Calculated properties

We ran r2SCAN on an O atom (bonded to 2 In and 1 Ga; 2.82 Å from the defect) at an O vacancy holding one H (charge +1; as H on metal; the missing O was bonded to 2 In, 1 Ga and 1 Zn; nearest metals Ga at 1.7 Å, In at 2.4 Å, Zn at 2.6 Å, In at 2.8 Å and Zn at 3.2 Å) in amorphous-phase InGaZnO₄ (remark: not checked against measurements; a learned potential made the glass; without the cell's charged background, about 0.2 eV higher per unit of positive charge; with the core hole its sign may differ) and found that its initial-state O 1s binding-energy shift (relative to its element's mean in the defect-free film) is -0.04 eV and its initial-state O 1s binding-energy shift (relative to the same atom without the defect) is 0.06 eV.